Simulation summary

r2SCAN gives an O atom (bonded to 2 Ga and 1 Zn; 2.75 Å from the defect) at an O vacancy holding two H (charge 0; as two H on metals; the missing O was bonded to 2 Ga and 1 Zn; nearest metals Ga at 1.8 Å, Ga at 2.1 Å, Zn at 2.1 Å, Ga at 3.5 Å and Zn at 3.7 Å) in amorphous Ga-Zn oxide (Ga:Zn = 1:1) (remark: such values missed their lab check; a learned potential made the glass) a ¹⁷O quadrupole coupling constant (C_Q) of 4.40 MHz and an asymmetry parameter η of the electric field gradient tensor of 0.67. LAK on r²SCAN geometries gives an O atom (bonded to 3 In; 3.28 Å from the defect) at an O vacancy (charge 0; the missing O was bonded to 2 In and 1 Ga; nearest metals In at 1.6 Å, Ga at 1.7 Å, In at 2.2 Å, In at 3.1 Å and Zn at 3.5 Å) in amorphous In-Ga-Zn oxide (In:Ga:Zn = 3:1:1) (remark: such values missed their lab check; a learned potential made the glass) a ¹⁷O quadrupole coupling constant (C_Q) of 3.74 MHz. LAK on r²SCAN geometries gives an O atom (bonded to 2 In and 1 Zn; to 2 In, 1 Ga and 1 Zn without the defect; 2.61 Å from the defect) at an O vacancy with one H 3.4 Å away (charge -1; as H on metal; the missing O was bonded to 2 In, 1 Ga and 1 Zn; the metals nearest to the vacant site are In at 1.5 Å, In at 1.8 Å, In at 2.6 Å, In at 2.8 Å and Ga at 3.4 Å) in amorphous multicomponent oxide with In, Ga and Zn cations in a mole ratio of 2:3:1 (remark: such values missed their lab check; a learned potential made the glass; metals trap two of the electrons, and in HSE06 such forms are almost never as stable as charge +1) a ¹⁷O quadrupole coupling constant (C_Q) of 4.25 MHz. r2SCAN predicts that an O atom (neighbours Ga at 1.82 Å (which has 4 O), Ga at 1.88 Å (4 O), Zn at 1.96 Å (3 O); 2.97 Å from the defect) at an O vacancy (charge 0; the missing O was bonded to 1 In and 2 Zn; nearest metals Zn at 1.8 Å, In at 1.8 Å, Zn at 1.8 Å, In at 3.4 Å and In at 3.4 Å) in amorphous In-Ga-Zn oxide (In:Ga:Zn = 1:3:2) (remark: such values missed their lab check; a learned potential made the glass) has a ¹⁷O quadrupole coupling constant (C_Q) of 6.13 MHz and an asymmetry parameter η of the electric field gradient tensor of 0.34. r2SCAN predicts that an O atom (bonded to 2 In and 1 Ga; 2.85 Å from the defect) at an O vacancy holding two H (charge +2; as one H on metal and a hydroxyl; the missing O was bonded to 3 In and 1 Zn; nearest metals In at 2.1 Å, In at 2.3 Å, Zn at 2.3 Å, In at 2.6 Å and Ga at 3.3 Å) in amorphous In-Ga-Zn oxide (In:Ga:Zn = 4:1:1) (remark: such values missed their lab check; a learned potential made the glass) has a ¹⁷O quadrupole coupling constant (C_Q) of 3.06 MHz and an asymmetry parameter η of the electric field gradient tensor of 0.51. LAK on r²SCAN geometries predicts that an O atom (bonded to 3 In and 1 Ga; 2.61 Å from the defect) at an O vacancy holding one H (charge -1; as H on metal; the missing O was bonded to 1 In and 2 Ga; nearest metals Ga at 1.7 Å, Ga at 1.9 Å, In at 1.9 Å, In at 3.2 Å and In at 3.3 Å) in amorphous In-Ga-O with In:Ga = 2:1 (remark: such values missed their lab check; a learned potential made the glass; it may ionize in a larger cell; metals trap two of the electrons, and in HSE06 such forms are almost never as stable as charge +1) has a ¹⁷O quadrupole coupling constant (C_Q) of -3.05 MHz. r2SCAN gives an O atom (bonded to 2 In and 1 Ga; 3.99 Å from the defect) at an O vacancy (charge +2; the missing O was bonded to 2 In and 1 Ga; nearest metals Ga at 2.0 Å, In at 2.1 Å, In at 2.5 Å, In at 3.0 Å and In at 3.2 Å) in amorphous In-Ga-O with In:Ga = 1:2 (remark: such values missed their lab check; a learned potential made the glass) a ¹⁷O quadrupole coupling constant (C_Q) of 4.98 MHz and an asymmetry parameter η of the electric field gradient tensor of 0.65. r2SCAN predicts that an O atom (bonded to 1 Ga and 3 Zn; 2.45 Å from the defect) at an O vacancy holding one H (charge +1; as H on metal; the missing O was bonded to 1 Ga and 3 Zn; nearest metals Zn at 1.8 Å, Zn at 1.8 Å, Zn at 2.2 Å, Ga at 2.7 Å and Zn at 3.3 Å) in amorphous multicomponent oxide with In, Ga and Zn cations in a mole ratio of 1:1:2 (remark: such values missed their lab check; a learned potential made the glass) has a ¹⁷O quadrupole coupling constant (C_Q) of -1.90 MHz and an asymmetry parameter η of the electric field gradient tensor of 0.48. HSE06 on r²SCAN geometries predicts that an O atom (bonded to 2 Ga and 1 Zn; 3.77 Å from the defect) at an O vacancy (charge +2; the missing O was bonded to 2 Ga and 1 Zn; nearest metals Ga at 1.9 Å, Ga at 2.0 Å, Zn at 2.0 Å, Zn at 3.2 Å and Ga at 3.3 Å) in amorphous Ga-Zn-O with Ga:Zn = 2:1 (remark: such values missed their lab check; a learned potential made the glass; includes a lasting rearrangement of the glass) has a ¹⁷O quadrupole coupling constant (C_Q) of 5.09 MHz. LAK on r²SCAN geometries gives an O atom (bonded to 4 In; 3.53 Å from the defect) at an O vacancy (charge +2; the missing O was bonded to 3 In; nearest metals In at 2.0 Å, In at 2.0 Å, In at 2.2 Å, In at 3.4 Å and In at 3.4 Å) in amorphous In-Zn-O with In:Zn = 2:1 (remark: such values missed their lab check; a learned potential made the glass; the sign means little, as η is near 1) a ¹⁷O quadrupole coupling constant (C_Q) of -1.86 MHz. HSE06 on r²SCAN geometries gives an O atom (bonded to 2 Ga and 1 Zn; 2.40 Å from the defect) at an O vacancy holding one H (charge +1; as H on metal; the missing O was bonded to 1 Ga and 3 Zn; nearest metals Ga at 1.7 Å, Zn at 2.0 Å, Zn at 2.1 Å, Zn at 2.6 Å and Zn at 3.4 Å) in amorphous In-Ga-Zn oxide (In:Ga:Zn = 1:3:6) (remark: such values missed their lab check; a learned potential made the glass) a ¹⁷O quadrupole coupling constant (C_Q) of 4.74 MHz. HSE06 on r²SCAN geometries predicts that an O atom (bonded to 1 Ga and 2 Zn; 3.26 Å from the defect) at an O vacancy with one H 2.4 Å away (charge -1; as H on metal; the missing O was bonded to 2 Ga and 1 Zn; the metals nearest to the vacant site are Ga at 1.5 Å, Zn at 1.7 Å, Ga at 2.1 Å, Ga at 2.6 Å and Ga at 2.9 Å) in amorphous Ga-Zn-O with Ga:Zn = 5:1 (remark: such values missed their lab check; a learned potential made the glass; metals trap two of the electrons) has a ¹⁷O quadrupole coupling constant (C_Q) of 5.21 MHz. HSE06 on r²SCAN geometries gives an O atom (bonded to 2 In and 2 Zn at 1.94 to 2.59 Å) in amorphous In-Ga-Zn oxide (In:Ga:Zn = 2:1:3) (defect-free, quenched sample 5) (remark: such values missed their lab check; a learned potential made the glass) a ¹⁷O quadrupole coupling constant (C_Q) of -1.97 MHz. r2SCAN gives an O atom (bonded to 1 In, 2 Ga and 1 Zn; 3.56 Å from the defect) at interstitial H (charge +1; as a hydroxyl; nearest metals Ga at 2.3 Å, In at 2.6 Å, Ga at 2.8 Å, Ga at 2.8 Å and Ga at 2.9 Å) in amorphous In-Ga-Zn oxide (In:Ga:Zn = 1:2:1) (remark: such values missed their lab check; a learned potential made the glass) a ¹⁷O quadrupole coupling constant (C_Q) of 3.16 MHz and an asymmetry parameter η of the electric field gradient tensor of 0.74. LAK on r²SCAN geometries gives an O atom (bonded to 3 In and 1 Zn; 2.53 Å from the defect) at interstitial H (charge -1; as H on metal; nearest metals In at 1.9 Å, In at 2.0 Å, Zn at 2.5 Å, In at 3.0 Å and In at 3.6 Å) in amorphous multicomponent oxide with In, Ga and Zn cations in a mole ratio of 10:1:1 (remark: such values missed their lab check; a learned potential made the glass; usually not the lowest form at this charge; the sign means little, as η is near 1) a ¹⁷O quadrupole coupling constant (C_Q) of -2.20 MHz. HSE06 on r²SCAN geometries gives an O atom (bonded to 1 Ga and 3 Zn; 3.20 Å from the defect) at interstitial H (charge -1; as a hydroxyl; nearest metals Zn at 2.5 Å, Zn at 2.6 Å, Zn at 2.7 Å, Zn at 2.8 Å and Zn at 2.9 Å) in amorphous Ga-Zn-O with Ga:Zn = 1:5 (remark: such values missed their lab check; a learned potential made the glass; metals trap two of the electrons, and in HSE06 such forms are almost never as stable as charge +1; includes a lasting rearrangement of the glass) a ¹⁷O quadrupole coupling constant (C_Q) of -3.51 MHz. HSE06 on r²SCAN geometries gives an O atom (bonded to 3 In and 1 Zn; 3.37 Å from the defect) at an O vacancy (charge 0; the missing O was bonded to 1 In and 2 Zn; nearest metals Zn at 1.7 Å, Zn at 1.8 Å, In at 1.8 Å, In at 3.2 Å and Ga at 3.5 Å) in amorphous multicomponent oxide with In, Ga and Zn cations in a mole ratio of 3:1:2 (remark: such values missed their lab check; a learned potential made the glass) a ¹⁷O quadrupole coupling constant (C_Q) of 2.09 MHz. LAK on r²SCAN geometries predicts that an O atom (bonded to 1 In and 2 Zn; 3.47 Å from the defect) at an O vacancy holding one H (charge -1; as H on metal; the missing O was bonded to 1 In and 3 Zn; nearest metals Zn at 1.5 Å, Zn at 1.9 Å, In at 2.2 Å, Zn at 2.7 Å and Zn at 2.9 Å) in amorphous In-Zn-O with In:Zn = 1:3 (remark: such values missed their lab check; a learned potential made the glass; it may ionize in a larger cell; metals trap two of the electrons, and in HSE06 such forms are almost never as stable as charge +1) has a ¹⁷O quadrupole coupling constant (C_Q) of 4.06 MHz. r2SCAN gives an O atom (bonded to 1 Ga and 3 Zn; 2.83 Å from the defect) at an O vacancy holding two H (charge +2; as one H on metal and a hydroxyl; the missing O was bonded to 1 Ga and 3 Zn; nearest metals Ga at 1.7 Å, Zn at 2.1 Å, Zn at 2.3 Å, Zn at 2.9 Å and Ga at 3.4 Å) in amorphous Ga-Zn-O with Ga:Zn = 1:2 (remark: such values missed their lab check; a learned potential made the glass) a ¹⁷O quadrupole coupling constant (C_Q) of 2.66 MHz and an asymmetry parameter η of the electric field gradient tensor of 0.80. r2SCAN predicts that an O atom (bonded to 4 In; 3.12 Å from the defect) at an O vacancy (charge 0; the missing O was bonded to 2 In and 2 Zn; nearest metals In at 1.7 Å, Zn at 1.7 Å, In at 2.4 Å, Zn at 2.7 Å and Zn at 3.1 Å) in amorphous multicomponent oxide with In, Ga and Zn cations in a mole ratio of 5:1:6 (remark: such values missed their lab check; a learned potential made the glass; the sign means little, as η is near 1) has a ¹⁷O quadrupole coupling constant (C_Q) of 1.74 MHz and an asymmetry parameter η of the electric field gradient tensor of 0.90. LAK on r²SCAN geometries gives an O atom (bonded to 2 In and 1 Ga; 3.78 Å from the defect) at an O vacancy (charge +2; the missing O was bonded to 3 In and 1 Ga; nearest metals In at 2.3 Å, Ga at 2.4 Å, In at 2.6 Å, In at 2.8 Å and In at 3.8 Å) in amorphous In-Ga-O with In:Ga = 1:1 (remark: such values missed their lab check; a learned potential made the glass) a ¹⁷O quadrupole coupling constant (C_Q) of 4.78 MHz. r2SCAN predicts that an O atom (bonded to 3 In; 3.70 Å from the defect) at an O vacancy holding one H (charge +1; as H on metal; the missing O was bonded to 4 In; nearest metals In at 2.3 Å, In at 2.4 Å, In at 2.5 Å, In at 2.6 Å and In at 3.5 Å) in amorphous In2O3 (remark: such values missed their lab check; a learned potential made the glass) has a ¹⁷O quadrupole coupling constant (C_Q) of 4.67 MHz and an asymmetry parameter η of the electric field gradient tensor of 0.28. HSE06 on r²SCAN geometries predicts that an O atom (bonded to 2 In and 2 Zn; 3.35 Å from the defect) at an O vacancy (charge 0; the missing O was bonded to 2 In and 2 Zn; nearest metals Zn at 2.1 Å, Zn at 2.2 Å, In at 2.3 Å, In at 2.6 Å and Zn at 3.3 Å) in amorphous In-Zn-O with In:Zn = 1:2 (remark: such values missed their lab check; a learned potential made the glass) has a ¹⁷O quadrupole coupling constant (C_Q) of 3.09 MHz. r2SCAN gives an O atom (bonded to 1 In and 2 Ga; 3.48 Å from the defect) at interstitial H (charge -1; as a hydroxyl; nearest metals Ga at 2.4 Å, In at 2.7 Å, Ga at 3.0 Å, Ga at 3.3 Å and Ga at 3.4 Å) in amorphous multicomponent oxide with In, Ga and Zn cations in a mole ratio of 1:4:1 (remark: such values missed their lab check; a learned potential made the glass; metals trap two of the electrons, and in HSE06 such forms are almost never as stable as charge +1; includes a lasting rearrangement of the glass) a ¹⁷O quadrupole coupling constant (C_Q) of 5.86 MHz and an asymmetry parameter η of the electric field gradient tensor of 0.50.